Computed values

Within r2SCAN, the C self-interstitial neighboring an interstitial H atom in 4H-silicon carbide (space group No. 186) (total spin moment of 1 μB in the 0 charge state and 0 μB in the -1 charge state, with a metastable structure in the -1 charge state) (remark: this method missed its lab check) is found to have a transition level above valence band (0/-1) of 2.32 eV and a transition level below conduction band (0/-1) of 0.29 eV.
the reaction HBr* → Br* + H* on Mo(321) precovered with 7.2 Br per nm² (1.11 nm² cell) was studied in optB88-vdW//rev-vdW-DF2 (remark: the same calculation in rev-vdW-DF2 missed its lab check on clean surfaces' barriers; any barrier to entering the layer is left out; the saddle is mainly another motion than the bond's breaking), where its energy of the transition state relative to the gas-phase reactant equals -0.16 eV.
Within HSE06, a vacancy of Hf next to a vacancy of O in monoclinic HfO2 (space group P21/c) (on the O site with 3 Hf neighbours at a mean 2.08 Å, net spin 2 μB at charge +2 and 1 μB at charge +1) is found to have a transition level above valence band (+2/+1) of 0.65 eV and a transition level below conduction band (+2/+1) of 5.07 eV.
a-Rh₆₅Ti₃₅ (amorphized by a melt-quench cycle) was studied in PBEsol (remark: one sample is partly crystalline; a learned potential made the glass), where its shortest distance from Ti to the nearest Ti equals 2.76 Å, its shortest distance from Ti to the nearest Rh equals 2.31 Å and its shortest distance from Rh to the nearest Rh equals 2.43 Å.
the reaction Si2H6* → SiH3SiH2* + H* on Si-terminated CoSi2(111) precovered with 2.7 Me-amd per nm² (1.49 nm² cell, Me-amd: N,N'-dimethylacetamidinate) was studied in harmonic transition-state theory on optB88-vdW//rev-vdW-DF2 (remark: the same calculation in rev-vdW-DF2 missed its lab check on clean surfaces' barriers; the layer rearranges into a lower form than its reference; the layer rearranges into a higher form than its reference, and a lower one may exist; the layer has a lower arrangement that the search missed), where its log10 of the backward rate constant in s⁻¹ (300 °C, per site at unit coverages) equals 4.2.
Within transition-state theory with Eckart tunneling on CCSD(T)//ωB97X-D3(BJ), ZrCl₄ + GeH₄ → ZrHCl₃ + GeH₃Cl (gas-phase ligand exchange) (remark: not checked against measurements; its basis overbinds saddles with such heavy atoms, so the barrier is probably too low) is found to have a log10 of the rate constant in cm³ molecule⁻¹ s⁻¹ (100 °C, high-pressure limit) of -33.5, a log10 of the rate constant in cm³ molecule⁻¹ s⁻¹ (200 °C, high-pressure limit) of -29.1, a log10 of the rate constant in cm³ molecule⁻¹ s⁻¹ (300 °C, high-pressure limit) of -26.3 and a log10 of the rate constant in cm³ molecule⁻¹ s⁻¹ (400 °C, high-pressure limit) of -24.2.
Within HSE06 on r2SCAN geometries, an H atom (of a hydroxyl; nearest O at 0.984 and 1.55 Å; its O has Ga at 1.92 Å (which has 5 O), Zn at 2.17 Å (5 O), Zn at 2.31 Å (5 O)) at interstitial H (charge -1; as a hydroxyl; nearest metals Ga at 2.5 Å, Zn at 2.5 Å, Ga at 2.5 Å, Ga at 2.5 Å and Ga at 2.7 Å) in amorphous In-Ga-Zn-O (In:Ga:Zn = 1:4:1) (remark: such values missed their lab check, which had only other elements; a learned potential made the glass; metals trap two of the electrons, and in HSE06 such forms are almost never as stable as charge +1; includes a lasting rearrangement of the glass) is found to have a quadrupole coupling C_Q of ²H of 0.218 MHz and a field-gradient asymmetry η of 0.04.
Within one-shot HSE06 on r2SCAN+rVV10 orbitals and geometries, an m-Hf₀.₅Zr₀.₅O₂ (-111) slab in vacuum (P21/c, 6 cation layers) (Hf and Zr in alternate planes, bare, doped with 1 N for O and 1 F for O per 44 Å² cell, dopants in the middle layers) (remark: not checked against measurements; the k-mesh can miss a band edge) is found to have an ionisation energy (face with the higher vacuum level) of 7.63 eV, an ionisation energy (face with the lower vacuum level) of 7.50 eV, an electron affinity (face with the higher vacuum level) of 2.51 eV, an electron affinity (face with the lower vacuum level) of 2.38 eV and a calculated band gap (counting any surface states) of 5.12 eV.
the cleavage of the Si–O bond in the Sn silicate model cluster SiF₃-OSn(OH)₃ by aqueous OH⁻ (3 added explicit waters, c(etchant) = 1 mol/L, along the associative path) was studied in ωB97M-V/SMD//B3LYP-D4 (remark: this method missed its lab check; in ωB97M-V/SMD it lies below a neighboring minimum, so is no barrier from that side; includes the metal's uptake of water; the metal may hold too few waters; forms with a further bridge, which can be much lower, were left out), where its Gibbs energy of the fourth transition state relative to the separated reactants (H transfer, 25 °C) equals -110.0 kJ/mol.
Hf on Si's site next to interstitial O in beta-Si3N4 (space group P63/m) (net spin 1 μB at charge -1 and 0 μB at charge -2, in a metastable form at charge -1) was studied in r2SCAN (remark: one charge is never the lowest (negative U); from an extrapolated curve; such barriers missed their lab check, and real ones can be far lower), where its Marcus capture barrier (electron capture at charge -1) equals 2.43 eV, its classical capture barrier from the configuration-coordinate curves (hole capture at charge -2) equals 0.10 eV and its Marcus capture barrier (hole capture at charge -2) equals 0.07 eV.
the gas-phase abstraction GeH4 + F → GeH3 + HF was studied in PW6B95-D3(BJ) on a saddle from the learned potential OrbMol-v2 (remark: not checked against measurements; DFT didn't confirm this saddle), where its transition-state electronic energy relative to the separated reactants (doublet path) equals -4.9 kJ/mol.
A Ga atom (bonded to 3 N at 1.88 to 1.89 Å; 2.3 Å from the defect's centre; 1.1 Å into the Al0.25Ga0.75N from the interface at the metal face (0001) of Al0.25Ga0.75N) at an N vacancy (charge +3; 1.2 Å into the amorphous Si3N4 from the interface at the metal face (0001) of Al0.25Ga0.75N) in a stack of Si₃N₄/Al₀.₂₅Ga₀.₇₅N stack with interfaces on the polar Al₀.₂₅Ga₀.₇₅N faces was studied in r2SCAN ΔSCF on HSE06 geometries (remark: atoms' shifts narrowly missed their lab check; one small model of the interface), where its core-level Ga 2p binding-energy shift (relative to the same atom without the defect) equals 1.95 eV.
an extra Ag atom in borosilicate glass with four B to 15 Si (charge state 0, averaged over the lowest-energy site in each cell) was studied in DD-PBE0 on r2SCAN geometries (remark: not checked against measurements; the glass is a bond-switching model), where its solution energy (against a free Ag atom) equals 0.10 eV.
Within r2SCAN+rVV10, one H2 molecule on free-standing graphene with a divacancy rebuilt as three pentagons and three heptagons (chemisorbed, molecule dissociated) (remark: one such state, which may not be the lowest) is found to have a distance of its centre of mass from the sheet's mid-plane of 0.07 Å, a lateral distance of its centre of mass from the defect's centre of 1.96 Å, a Bader charge of the molecule's atoms together of 0.15 e, a shortest distance from the molecule's H to the sheet's C of 1.10 Å, a H-H distance between the molecule's formerly bonded atoms of 3.035 Å and a largest displacement of an atom of the sheet of 0.35 Å.
Within rev-vdW-DF2, a Janus MoSSe homobilayer with atomic sequence Se-Mo-S-S-Mo-Se and stacking sequence AbA BcB from bottom to top (anion sites in capitals, lowest plane first, at a biaxial strain of +2%) (remark: not checked against measurements) is found to have an electrostatic potential step (vacuum above minus below) of -80.8 mV, an interlayer shear mode of rigid layers of 20.7 cm-1, an interlayer breathing mode of rigid layers of 34.5 cm-1, a splitting of the top two valence bands at K of 84 meV and a mean electrostatic potential at the upper layer's atoms minus the lower's of -79.5 mV.
A Ga atom (neighbours O at 1.80, 1.81, 1.84 and 1.89 Å; nearest metal Ga at 3.13 Å; 2.36 Å from the defect) at interstitial H (charge +1; as a hydroxyl; nearest metals Ga at 2.4 Å, Zn at 2.5 Å, Zn at 2.5 Å, Ga at 2.6 Å and Ga at 2.8 Å) in amorphous gallium-zinc oxide (5:1 Ga:Zn) was studied in r2SCAN ΔSCF (remark: not checked against measurements; a learned potential made the glass; without the cell's charged background, about 0.2 eV higher per unit of positive charge), where its core-level Ga 2p binding-energy shift (relative to its element's mean in the defect-free film) equals -0.16 eV.
A top Zn atom (originally bonded to 4 Cl) carrying 2 py (py = pyridine) on δ-ZnCl2(100) (1.82 nm² cell) was studied in r2SCAN+rVV10, where its Bader charge of the Zn atom equals 1.22 e, its total Bader charge of the ligands equals 0.29 e, its outward displacement of the Zn atom equals 1.37 Å, its length of the Zn atom's shortest bond to the surface equals 2.26 Å and its number of the Zn atom's remaining bonds to the surface equals 2.
Within HISS, N-decorated O vacancy near the interface of amorphous HfO₂ on amorphous SiO₂ (within non-crystalline HfO₂, 2.0 Å from interface no. 1) (remark: one site in one model; the defect moves or rebonds away from this site; a lower structure may be missing; not checked against measurements) is found to have a binding energy (positive if bound) relative to a free N atom (charge +2 before and after) of 1.06 eV and a binding energy (positive if bound) relative to a free N atom (Fermi level at mid-gap of amorphous HfO2) of 4.52 eV.
Within BEEF-vdW on rev-vdW-DF2 geometries, an ordered monolayer of the alkyne C14H26 (R-C≡CH → RCC* + ½ H2, R = dodecyl) on clean (110) facet of NiAl (coverage 4.33 molecules nm⁻², 1 per surface cell) (remark: not checked against measurements) is found to have a reaction energy per molecule (from the uncoated surface and the gas, negative if favourable) of -1.66 eV and a work function of the uncoated surface of 4.93 eV.
gaseous Ni(EtCp)(OH) (name: (ethylcyclopentadienyl)(hydroxo)nickel) was studied in binary-encounter-Bethe (BEB) theory on G0W0 levels//ωB97X-D3(BJ) (remark: not checked against measurements), where its total electron-impact ionization cross section at 10 eV equals 0.335 Å², its total electron-impact ionization cross section at 12 eV equals 1.16 Å², its total electron-impact ionization cross section at 15 eV equals 3.20 Å², its total electron-impact ionization cross section at 20 eV equals 7.53 Å², its total electron-impact ionization cross section at 30 eV equals 14.2 Å² and its total electron-impact ionization cross section at 50 eV equals 20.3 Å².
Within PBE0-D3(BJ)/SMD//B3LYP-D4 with no outer waters, the aqueous conversion of [Cu(C2H2N3)(C2H3N3)(H2O)3]⁺ (square pyramidal, doublet, ligand bound by 2 ring N, protonated at ring N) to [Cu(C2H2N3)(C2H3N3)(H2O)4]⁺ (octahedral, doublet, ligand bound by 2 ring N, protonated at ring N) (balanced by liquid water; ligand, in any protonation state: 1,2,4-triazole) (remark: not checked against measurements) is found to have a standard Gibbs energy change at 25 °C of 9.4 kJ/mol.
Within harmonic transition-state theory on RPBE//rev-vdW-DF2, the reaction Al(CH3CH(CH2)CH3)3* + ZrI4* → Al(CH3CH(CH2)CH3)3I* + ZrI3* on Al-terminated D023-ZrAl3(110) (remark: an adsorbate has partly split; only an estimate, as no saddle converged; a reactant or product has no intact minimum) is found to have a log10 of the backward rate constant in s⁻¹ (300 °C, per site at unit coverages) of 3.3.
Within DD-r2SCAN, Sb on Sn's site next to Zn on Sn's site in rutile SnO2 (space group P42/mnm) (in its lowest form at each charge) (remark: not checked against measurements) is found to have a lowest principal value of the elastic dipole (positive if it expands the crystal) (charge -1, Fermi level at the valence band top) of -3.9 eV, a middle principal value of the elastic dipole (positive if it expands the crystal) (charge -1, Fermi level at the valence band top) of -2.1 eV and a highest principal value of the elastic dipole (positive if it expands the crystal) (charge -1, Fermi level at the valence band top) of -1.5 eV.
Within HSE06 on r2SCAN geometries, a metal with a share of the trapped electrons at an O vacancy holding one H (charge -1; with two electrons trapped on metals) in amorphous indium-gallium oxide (3:1 In:Ga) (remark: such values missed their lab check, which had only other elements; a learned potential made the glass; most sites may ionize in a larger cell; some sites aren't minima in HSE06; some sites include a lasting rearrangement of the glass; most sites are probably less stable than at charge +1) is found to have a size of the quadrupole coupling C_Q of ¹¹⁵In (mean over 25 sites where that is In) of 266 MHz, a size of the quadrupole coupling C_Q of ¹¹⁵In (lowest of 25 sites where that is In) of 87 MHz, a size of the quadrupole coupling C_Q of ¹¹⁵In (highest of 25 sites where that is In) of 524 MHz, a scatter (1σ) of the size of the quadrupole coupling C_Q of ¹¹⁵In (over 25 sites where that is In) of 108 MHz, a size of the quadrupole coupling C_Q of ¹¹⁵In (mean over the 3 sites where it's bonded to 3 O) of 357 MHz and a size of the quadrupole coupling C_Q of ¹¹⁵In (mean over the 14 sites where it's bonded to 4 O) of 270 MHz.
The etch step (*Si)2SiF2 + Cl(g) → (*Si)SiClF2 + *Si• (Cl• breaking the Si-Si back bond; once the site has reacted with 1 F2) on F-terminated Si(100)-(2×1), one F per dimer atom (cell area 1.18 nm²) was studied in r2SCAN+rVV10 (remark: this method missed its lab check on barriers; no saddle was found; semilocal DFT tends to lower or remove radicals' barriers; the path was followed in a higher electronic state), where its activation barrier (from the start of the path) equals 0.00 eV.
Within rev-vdW-DF2, solid Cr(C11H12O)(CO)3 (C11H12O has SMILES C=C(C)C1Cc2ccccc2O1) (crystal of discrete molecules, P43212, 8 f.u. per primitive cell) is found to have a density of 1.558 g/cm³, a lattice constant a of 8.295 Å and a lattice constant c of 36.723 Å.
Within LAK on r2SCAN geometries, an O atom (neighbours Ga at 1.94 Å (which has 3 O), Zn at 2.03 Å (4 O), In at 2.19 Å (5 O), In at 2.25 Å (6 O); 3.37 Å from the defect) at an O vacancy holding one H (charge -1; as H on metal; the missing O was bonded to 1 In, 1 Ga and 2 Zn; nearest metals Zn at 1.6 Å, Ga at 1.7 Å, Zn at 2.0 Å, In at 2.6 Å and Zn at 3.2 Å) in amorphous In-Ga-Zn oxide (In:Ga:Zn = 4:2:3) (remark: such values missed their lab check; a learned potential made the glass; it may ionize in a larger cell; metals trap two of the electrons, and in HSE06 such forms are almost never as stable as charge +1; the sign means little, as η is near 1) is found to have a quadrupole coupling C_Q of ¹⁷O of 1.81 MHz and a field-gradient asymmetry η of 0.88.
Within HSE06, an Al atom occupying a Zn lattice site in cubic Zn₄SeS₃ (space group No. 215) (ordered compound, μ_i set to the pure elements) (remark: not checked against measurements) is found to have a formation energy with Fermi level in mid gap of -0.54 eV, a most stable charge with Fermi level in mid gap of 1 e and a formation energy with Fermi level at valence band top (charge +1) of -2.06 eV.
Within HSE06, an N vacancy with added H near the interface of SiO2 on the polar faces of GaN (3.9 Å into the GaN from interface 1, the Ga face, (0001), of GaN against SiO2) (remark: one site in one model; not checked against measurements) is found to have a binding energy (positive if bound) relative to a free H atom (charge +1 before and after) of 1.43 eV, a binding energy (positive if bound) relative to a free H atom (charge 0 before and after) of 2.41 eV and a binding energy (positive if bound) relative to a free H atom (Fermi level at the CBM of GaN) of 2.14 eV.
A Pt atom occupying an Al lattice site in sapphire (alumina) (charge +2, spin 1/2, about C1 symmetry, nucleus: Al with 6 O at 1.84 to 1.97 Å, 3.35 Å from the atom with the most spin) was studied in r2SCAN on HSE06 geometries, where its quadrupole coupling eQVzz/h of ²⁷Al equals -1.71 MHz and its net spin on the atom (in its Voronoi cell) equals -0.003 electrons.
Within PBEsol, the band of the bend of OH bonded to Hf (mixed with the torsion of OH bonded to Si; the higher in wavenumber of 2 such; one mode per cell) at the reacting site after the step O-Hf(C5H5)(OH)2* + H2O → O-Hf(OH)3* + CpH (earlier: HfCp(NMe2)3 binds at O-H and loses NMe2 as HNMe2, then H2O replaces the grafted group's NMe2 with OH, releasing HNMe2 (twice)) on α-cristobalite SiO₂(101) surface with 4.9 single silanol groups per nm² (simulation cell of 1.6 nm²) (remark: such values missed their lab check in r2SCAN+rVV10; the product may have lower forms; less sure, as it couples to atoms that were held) is found to have a harmonic wavenumber of 648 cm-1.
A Zn atom (bonded to 5 O at 1.97 to 2.14 Å) in amorphous indium-zinc oxide (2:1 In:Zn) (pristine, quenched model 3) was studied in r2SCAN (remark: such values missed their lab check; a learned potential made the glass), where its quadrupole coupling C_Q of ⁶⁷Zn equals 10.3 MHz and its field-gradient asymmetry η equals 0.75.